First-principles data

Task: estimate the r²SCAN result for Au7Ta6C4 (R-3m).
Answer: density 16.58 g/cm³, energy above competing phases 8 meV/atom, cohesive energy 6.42 eV/atom and states at Fermi level 0.41 per eV per atom

Task: estimate the r²SCAN result for CaTi2Ta4N10 (Cm).
Answer: density 8.07 g/cm³ and energy above competing phases 29 meV/atom

Task: estimate the r²SCAN result for CrInCs2F6 (Fm-3m).
Answer: density 4.80 g/cm³, energy above competing phases 24 meV/atom and cohesive energy 4.13 eV/atom

Task: estimate the r²SCAN result for Sc2O2Se (P-3m1).
Answer: density 4.66 g/cm³, energy above competing phases 11 meV/atom and cohesive energy 6.47 eV/atom

Q: What does r²SCAN give for Hf2Mn3N5 (R-3m)?
A: The density is 8.87 g/cm³, the energy above competing phases is 66 meV/atom, the cohesive energy is 5.76 eV/atom and the states at Fermi level is 0.09 per eV per atom.

Q: What does r2SCAN+rVV10 give for Hg3Zn5Sn8P16 (C2)?
A: The density is 5.28 g/cm³, the energy above competing phases is 19 meV/atom and the cohesive energy is 3.14 eV/atom.

Q: What does vdW-DF-cx give for Sr2K2Te3 (R-3m)?
A: The density is 4.08 g/cm³.

Measurements on CoPrO3 (Pnma) find a density of 7.575 g/cm³ (perovskite, from unit-cell volume).
Q: What does r²SCAN give for orthorhombic CoPrO3?
A: The density is 7.56 g/cm³.

Measurements on GeS (Pnma) find a cohesive energy of 715 kJ/mol, or 3.71 eV per atom (heats of formation). Measurements on GeS (amorphous) find a density of 3.31 g/cm³.
Q: What does r2SCAN+rVV10 give for GeS (Pm)?
A: The density is 4.13 g/cm³ and the cohesive energy is 3.82 eV/atom.

Task: estimate the r²SCAN result for GaTa3Si5 (C2).
Answer: density 9.45 g/cm³, energy above competing phases 13 meV/atom, cohesive energy 5.98 eV/atom and states at Fermi level 0.18 per eV per atom

Q: What does r²SCAN give for MnCoPtSn (P4/nmm)?
A: The density is 11.83 g/cm³, the energy above competing phases is 58 meV/atom, the cohesive energy is 4.58 eV/atom and the states at Fermi level is 0.27 per eV per atom.

Q: What does r²SCAN give for AlGa4LuLa2O12 (I4_1/acd)?
A: The density is 6.54 g/cm³, the energy above competing phases is 31 meV/atom and the cohesive energy is 5.95 eV/atom.